Calculated properties

Cs2KVCl6 (Fm-3m), Mn substituting for V, 1 in 4 by OFR2 => spin polarization near the Fermi level 100 %, net spin magnetization integrated over the cell 9.998 Bohr magnetons, max. atomic spin moment ms 4.024 Bohr magnetons
CoPdSi (P4/nmm, no. 129), Ga incorporated on the Si sublattice, 1 in 8 by PBEsol (remark: doubtful) => spin polarization near the Fermi level -27.52 %, net spin magnetization integrated over the cell 2.623 Bohr magnetons
copper molybdate-III by PBEsol (remark: not the ground state) => spin polarization near the Fermi level -15.22 %, max. atomic spin moment ms 0.539 Bohr magnetons
(0001)-oriented Fe9Pd2Pt surface (P-3m1, no. 164), 6.4 Å film by r2SCAN (remark: doubtful) => spin polarization near the Fermi level -83.97 %